First-principles data

## CsPF4 (C2)
HSE06 results
calculated smallest direct gap: 6.014 eV

## C6H8Cl2N2Ni (P2/c)
PBEsol results
remark: doubtful
hole mass (harmonic mean over directions): 2.551 m_e